First-principles data

We ran r²SCAN on IrCuAl₆ in P6̄m2, hexagonal (at 7.5 GPa) and found that its DOS within ~0.2 eV of EF is 0.290 states/eV per atom. We ran GLLB-SC on an ultrathin sheet of WS₂ (-1% biaxial strain in its plane) and found that its orientationally averaged effective hole mass (harmonic average) is 0.421 m_0.